Simulation summary

At the ωB97X-D3(BJ) level, gaseous Sb(OH)(OiPr)2 (name: hydroxodiisopropoxoantimony) shows a minimum center–ligand bond length r(Sb–O) of 1.939 angstrom, a max. central atom-ligand distance d(Sb-O) of 1.953 angstrom, a smallest angle between two Sb–O bonds at the same Sb atom of 90 deg and a max. bond angle O-Sb-O of 101 deg.